First-principles data

Q: What does r2SCAN give for LiPtZn2 [Fm-3m]?
A: The K0 is 119 GPa.

Task: estimate the PBE result for CsCl-type ErMg.
Answer: K0 43 GPa

Task: estimate the r2SCAN result for Ni6ZnSn [P-6m2].
Answer: K0 186 GPa

Q: What does r2SCAN give for MoIr [P4/mmm]?
A: The K0 is 335 GPa.

Q: What does r2SCAN give for the cobalt beryllium silicide CoBeSi [Pnma, #62]?
A: The K0 is 160 GPa.

Q: What does PBE give for the Pt-Al compound Pt3Al2 [C2/m, #12]?
A: The K0 is 198 GPa.

Task: estimate the r2SCAN result for Ni2BeGaGe [P3m1].
Answer: K0 153 GPa

Task: estimate the r2SCAN result for the La-Pt-Zn compound LaPtZn [Pnma, #62].
Answer: K0 93 GPa

Q: What does r2SCAN+rVV10 give for Al3AsO6 [R-3, #148]?
A: The K0 is 80 GPa.

Q: What does r2SCAN give for the lanthanum ruthenium aluminum germanide LaRu4AlGe3 [I4mm, #107]?
A: The K0 is 158 GPa.

Q: What does r2SCAN give for SrMo2O7 [Cmme]?
A: The K0 is 21 GPa.

Task: estimate the r2SCAN+U result for Mn2O3(OH) [Pmc21, #26].
Answer: K0 112 GPa

Q: What does r2SCAN give for the hafnium tantalum ruthenium boride HfTa2Ru2B2 [Cmmm, #65]?
A: The K0 is 260 GPa.

Task: estimate the r2SCAN result for the Cr-Ni-Pt compound Cr6NiPt [Pm-3, #200] (spin polarisation off).
Answer: K0 255 GPa

Task: estimate the r2SCAN result for ScFeSi [Pnma].
Answer: K0 113 GPa

Q: What does PBE give for the Y-Rh compound YRh5 [P6/mmm, #191]?
A: The K0 is 182 GPa.

Task: estimate the r2SCAN result for Ni3AuSi6 [R-3m].
Answer: K0 165 GPa

Q: What does PBE give for Y2Cu9Al8 [R-3m]?
A: The K0 is 108 GPa.

Task: estimate the r2SCAN result for PdAuSn2 [P-3m1].
Answer: K0 103 GPa

Q: What does r2SCAN+rVV10 give for the strontium palladium fluoride SrPdF4 [I4/mcm, #140]?
A: The K0 is 77 GPa.

Q: What does r2SCAN+U give for NaNiBO3 [P213, #198]?
A: The K0 is 66 GPa.

Q: What does PBE give for the Y-Hg compound YHg2 [P6/mmm, #191]?
A: The K0 is 62 GPa.

Q: What does r2SCAN give for sodium tetrachloromercurate(II) (Na2HgCl4) [Imma, #74]?
A: The K0 is 20 GPa.

Q: What does r2SCAN give for VMnOs4Ge2 [P4/mmm]?
A: The K0 is 280 GPa.

Task: estimate the r2SCAN result for the rubidium nickel oxide Rb2NiO2 [I4/mmm, #139].
Answer: K0 29 GPa

Q: What does r2SCAN+rVV10 give for Li2Ge(CN2)2 [P-3m1, #164]?
A: The K0 is 67 GPa.

Task: estimate the r2SCAN+U result for CrAsO4 [I41md].
Answer: K0 223 GPa

Q: What does r2SCAN give for Mo3S3Br [R-3, #148]?
A: The K0 is 42 GPa.

Task: estimate the r2SCAN+rVV10 result for the sodium zinc antimonide NaZn4Sb3 [P63/mmc, #194].
Answer: K0 39 GPa

Q: What does r2SCAN+rVV10 give for KRe3O2N4 [Amm2, #38]?
A: The K0 is 107 GPa.

Q: What does PBE give for MnP-type palladium monosilicide [Pnma, #62]?
A: The K0 is 151 GPa.

Task: estimate the r2SCAN result for the Eu-Sc-Ir compound EuScIr4 [F-43m, #216].
Answer: K0 207 GPa